Simulation summary

- an NbOI2-type monolayer of TaOBrI (Br above, I below), relaxed from a polar start: GGA-PBEsol (remark: not checked against measurements; it has no polar well) lattice constant along the metal–oxygen chains 3.853 Å, lattice constant along the halide-bridged axis 7.183 Å, out-of-plane distance Δz between the two surface atomic planes 4.39 Å, metal dimerization d_long − d_short across the halogen bridges 1.149 Å, electrostatic potential step ΔV (upper minus lower vacuum) -0.559 V
- single layer of NbOI₂-type TiOBr₂, initialized with a polar distortion and relaxed: r²SCAN+rVV10 lattice constant along the metal–oxygen chains 3.754 Å, lattice constant along the halide-bridged axis 7.272 Å, metal dimerization d_long − d_short across the halogen bridges 0.001 Å